Calculated properties

DyCoSi3(11-20) in P-6m2, ISPIN = 1 | r2SCAN meta-GGA | work function: 4.05 eV
ScZrTe4 in P2/m, (001) surface | DFT (PBE) | work function: 5.42 eV
Ru2TiSi in Fm-3m, (110) surface | r2SCAN+rVV10 | work function: 4.45 eV
D022-TiGa3(101) | r2SCAN+rVV10 | work function: 4.57 eV
Pt2B2N(101) in I4/mmm | DFT (PBE) | work function: 5.21 eV
CaUSi(001) in P4/nmm | r2SCAN meta-GGA | work function: 2.33 eV
CsHf3Bi2Sb3 in P63/mmc, (0001) surface | r2SCAN+rVV10 | work function: 3.06 eV
K2Ba2Ta3O10(001) in I4/mmm | r2SCAN meta-GGA | work function: 2.15 eV
BaBe2Ge2 in I4/mmm, (103) surface | DFT (PBE) | work function: 3.31 eV
WPt in Pmma, (011) surface | DFT (PBE) | work function: 4.87 eV
AcRuSi3(100) in I4mm | r2SCAN meta-GGA | work function: 3.75 eV
ScZr3(221) in Pm-3m | DFT (PBE) | work function: 3.52 eV
Pd2ZrIn(211) in Fm-3m | r2SCAN meta-GGA | work function: 3.94 eV
ScRu2Sb(110) in Fm-3m | r2SCAN+rVV10 | work function: 4.11 eV
β-MoGe2(101) in I4/mmm | DFT (PBE) | work function: 4.77 eV
ThIrSn3(110) in I4mm | r2SCAN+rVV10 | work function: 4.48 eV